Computed values

Formula	System	Theory	Remark	Segregation energy relative to the same defect in bulk WSi2 (negative = favourable) [eV]
diffusion of the Si vacancy along the (114)[1-10] symmetric tilt grain boundary in C11b WSi2	-	PBEsol	not checked against measurements	-2.10
diffusion of the W vacancy along the coincidence interface of tetragonal WSi2(110) with Ti-terminated TiN(111)	4:9 surface unit cells, twist angle 0.2°, in-plane strain in TiN of 1.2% and 0.4%	PBEsol	the same calculation in r2SCAN missed its lab check; an idealized interface	-1.62